Simulation summary

As measured, Mo (cubic, Im-3m) has a density of 10.2 g/cm³. DFT (PBE) predicts that Mo (molybdenum) [R3̄m] has a lattice parameter along the a axis of 4.473 Å, a c-axis length of 2.738 Å, a ρ of 10.08 g/cm^3, a mean NN distance of 2.738 Å and an average distance d_avg from Mo to the 8 nearest atoms of 2.739 Å. DFT (PBEsol) gives Se replacing F (Se_F) in PbF₂ (lead fluoride) [R3̄m] (under -3% of biaxial strain in the (111) plane, 1 in 16) a lattice parameter along the a axis of 4.041 Å, a c-axis length of 11.54 Å, a ⟨dNN⟩ (dopant site, 10-fold coordination) of 3.070 Å and a change in average atomic volume of 9.089 %.